Calculated properties

formula, symmetry, system, functional, remark, result
gas-phase dissociative ionization e⁻ + Se(SiMe3)F → Se(SiMe3) + F⁺ + 2 e⁻, -, -, B2GP-PLYP-D3(BJ)//ωB97X-D3(BJ), not checked against measurements, thermodynamic energy threshold E_thr at 0 K 20.62 eV
"a single Nb adatom on bare TiN(111), ending in Ti", -, -, transition-state theory on r2SCAN+rVV10 with rev-vdW-DF2's prefactor, this method missed its lab check on barriers; the program warned about an electronic state; the slab's magnetism may be an artefact, k_hop per path along the easiest direction (T = 25 °C) 1e+09 s⁻¹; k_hop per path along the easiest direction (T = 100 °C) 4.8e+09 s⁻¹; k_hop per path along the easiest direction (T = 250 °C) 2.8e+10 s⁻¹; k_hop per path along the easiest direction (T = 400 °C) 7.6e+10 s⁻¹
rutile TiO2, "P42/mnm, #136", "hydrogen at an interstitial site (H_i), charge 0, spin 1/2, about C1 symmetry, nucleus: Ti with 6 O at 1.97 to 2.12 Å, with the most spin", HSE, "hardly checked against measurements for such a metal; the orbital term is left out, and may be large", dipolar hyperfine constant T for ⁴⁷Ti (A∥ = a_iso + 2T) 14.0 MHz
gas-phase reaction Hf(N(CH3)2)3Cp + HOSiH2OSiH2OH → Hf(OSiH2OSiH2OH)(N(CH3)2)2Cp + HN(CH3)2, -, second reactant: a molecular model of a pair of neighbouring silanols; surface modeled: silica, ωB97M-V//ωB97X-D3(BJ), not checked against measurements, 298 K reaction enthalpy -126.8 kJ mol⁻¹; reaction free energy ΔG at 100 °C and 1 bar -110.1 kJ mol⁻¹; reaction free energy ΔG at 200 °C and 1 bar -105.7 kJ mol⁻¹; reaction free energy ΔG at 300 °C and 1 bar -101.1 kJ mol⁻¹; reaction free energy ΔG at 400 °C and 1 bar -96.4 kJ mol⁻¹
amorphous InGaZnO4 (cooled at 3 K/ps), -, "O atom (bonded to 2 In and 1 Ga; 2.77 Å from the defect) at interstitial H (charge +1; as a hydroxyl; nearest metals Zn at 2.3 Å, Ga at 2.4 Å, Zn at 2.4 Å, In at 2.6 Å and Zn at 2.7 Å)", HSE06 on r2SCAN geometries, such values missed their lab check; a learned potential made the glass, ¹⁷O C_Q 4.47 MHz
dissociative attachment process e + TaHF → H⁻ + TaF in the gas phase, -, -, r2SCAN-D4//ωB97X-D3(BJ), not checked against measurements; a ground state's spin is unsure, thermodynamic energy threshold E_thr at 0 K 2.43 eV
Chevrel-phase YMo6S8, R-3, r2SCAN structure, LAK + Boltzmann transport with a constant mean free path, the same calculation in r2SCAN missed its lab check; so anisotropic that a polycrystal's value can lie far from the mean, "ordinary RH (B ∥ a, B → 0, 295 K) 11.6 ×10⁻¹⁰ m³/C; low-field ordinary RH (295 K, H ∥ c) 27.2 ×10⁻¹⁰ m³/C; ordinary RH at 295 K (low-field limit, directional average, negative if electron-like) 16.8 ×10⁻¹⁰ m³/C"
ZnO, -, "phosphorus replacing zinc (PZn), charge state +3", r²SCAN, such values missed their lab check, "initial-state contribution to the O 1s XPS binding-energy shift from the pristine crystal, averaged over 4 atoms 1.6 Å from the defect centre 2.63 eV; defect-induced change in the 1s binding energy of one oxygen atom 3.3 Å from the center of the defect (initial-state model, relative to the perfect crystal) 1.30 eV"
the aqueous cleavage of the Zr-N bond of ZrF3-NHZr(OH)3 (a cluster model of the oxidised surface of a nitride of Zr) by HCl, -, "3 further explicit waters, etchant at 1 mol/L, its parts already together, a path on which the metal first binds the new group", LC-ωPBE-D3(BJ)/SMD//B3LYP-D4, "this method missed its lab check; the change with temperature is unreliable; the metal has fewer neighbors than in many solids, so may react far more easily than its film; the metal may hold too few waters; ωB97M-V's barriers on metals are below measured ones; forms with a further bridge, which can be much lower, were left out", log10 of the reaction rate per bond in 1/s from the Eyring equation at 80 °C with the preassociated etchant complex at 1 M 3.0
gas-phase dissociative ionization e⁻ + AsH2(tBu) → AsH2⁺ + tBu + 2 e⁻, -, -, PBE0-D3(BJ)//ωB97X-D3(BJ), not checked against measurements, thermodynamic energy threshold E_thr at 0 K 11.77 eV
CH3CHCHCH2 on the (111) surface of iridium, -, -, rev-vdW-DF2, this method missed its lab check, formation energy with CH4(g) and H2(g) as reference states 2.06 eV
an isolated pair of neutral Si and Zr atoms, -, "lowest electronic state found, head-on collision, by centre-of-mass energy", scalar-relativistic PBE0, not checked against measurements, apsis of the collision at 1 eV 1.772 Å; apsis of the collision at 3 eV 1.691 Å; apsis of the collision at 10 eV 1.519 Å; apsis of the collision at 30 eV 1.292 Å; apsis of the collision at 100 eV 1.021 Å; apsis of the collision at 300 eV 0.754 Å